First-principles data

We ran r2SCAN+rVV10 on (0001)-oriented wurtzite Al0.67Sc0.33N between shorted (111)-oriented platinum electrodes (8 cation planes thick, ordered alloy with zigzag chains of the rarer cation, fcc Pt strained to fit the film, single domain, with 1/3 F added for each outermost cation at its top interface, polarized away from the top interface) (remark: not checked against measurements; an interface reacted) and found that its film-center-to-bulk ratio of out-of-plane polarization is 101 %.
When a shorted PbZr0.5Ti0.5O3-based FeCAP (P4mm phase, (001) orientation) with Pd(001) electrodes (17 cation planes, PbO-terminated, ordered alloy, fcc Pd strained to the film, single domain) is calculated with r2SCAN+rVV10 (remark: not checked against measurements; an interface reacted), the film-center-to-bulk ratio of out-of-plane polarization is 103 %.